With r²SCAN+rVV10, we obtain for F-43m CdTe(110) on P-4m2 HgCdTe2(100) [zincblende (110)], fit 4 (remark: this method missed its lab check) a valence offset (film less substrate) of -0.27 eV and a conduction offset (film less substrate) of 0.61 eV.
Calculations on the ruthenium diboride-structured OsB2(210)–Rh(111) interface with r²SCAN+rVV10 (remark: this method failed its lab check) yield a work of separation of 4.13 J/m², a work of adhesion (at most twice the metal's surface energy) of 4.13 J/m² and a contact angle of 57 degrees.
Calculations on crystalline NbRh on top of a-Al2O3, with 2 interfacial O atoms per nm² with r²SCAN with HSE06 band edges (remark: a learned potential made the glass; doubtful) yield a hole barrier of 3.705 eV.
With r²SCAN with HSE06 band edges, we obtain for the Ge(111)–NiAs interface (remark: this method failed its lab check) an electron barrier of 0.59 eV and a hole barrier of 0.06 eV.
With r²SCAN+rVV10, we obtain for hexagonal WN(10-10) on a zircon-type TaBO4(110) substrate a shortest distance across of 2.82 Å and an interface dipole of 0.09 eV.
With r²SCAN+rVV10, we obtain for the TiO2(101) (rutile type)–Cd(0001) interface a spacing of 2.32 Å.
Calculations on the Au(111)–ML TiS3 interface with r²SCAN+rVV10 yield a unrelaxed work of separation of 0.651 J/m², a spacing of 2.809 Å, a work function of the contact of 5.279 eV and a change of vacuum level on adding the sheet of -0.284 eV.
Calculations on Im-3m Nb(100) on P63/mcm Ti5Si3(10-10) with r²SCAN+rVV10 yield a work of separation of 4.10 J/m², a shortest distance across of 2.45 Å and a contact potential of -0.08 eV.
Calculations on a CrB-type NiB(010) contact to tetragonal GeO2(100) with r²SCAN+rVV10 with HSE06 band edges (remark: this method failed a lab check: a barrier's change between two metals on one substrate) yield an electron barrier of -0.05 eV and a hole barrier of 3.80 eV.
With r²SCAN with HSE06 band edges, we obtain for Ni2Ga3 on Si(110) (remark: this method failed its lab check) an electron barrier of 0.58 eV and a hole barrier of 0.54 eV.
Calculations on hexagonal AlB2(0001) on an orthorhombic PbCl2(001) substrate with r²SCAN+rVV10 yield a shortest distance across of 3.00 Å and an interface dipole of 0.12 eV.
With r2SCAN meta-GGA, we obtain for the ZnO(000-1)–NbRh3 interface an interface energy of 1.08 J/m².